First-principles data

HSE06 (partly with r2SCAN force constants) + T-matrix and Boltzmann transport run on 3C-silicon carbide in F-43m, No. 216, Mo on the C site (Mo(C)), charge state +2, off-center Mo, free-carrier scattering neglected, defect concentration 1×10²⁰ cm⁻³ (remark: the same calculation in r2SCAN missed its lab check on dopants that give free carriers; the defect's scattering is probably a little low; from a small supercell, whose images affect the defect strongly) finished: average phonon-defect scattering rate at 2 THz = 1.9 ns⁻¹, average phonon-defect scattering rate at 3 THz = 57 ns⁻¹, average phonon-defect scattering rate at 4 THz = 310 ns⁻¹, average phonon-defect scattering rate at 6 THz = 180 ns⁻¹, average phonon-defect scattering rate at 8 THz = 190 ns⁻¹, average phonon-defect scattering rate at 12 THz = 150 ns⁻¹